{"formula": "tetragonal Hg2Mg(110) slab", "sg": "I4/mmm", "case": "5.5 Å thick layer", "xc": "DFT (PBE)", "DOS within ~0.2 eV of EF [states/eV per atom]": 0.399}
{"formula": "NbRu2Al", "sg": "Fm-3m", "case": "(110) surface, 6.6 Å film", "xc": "DFT (PBE)", "DOS within ~0.2 eV of EF [states/eV per atom]": 0.803}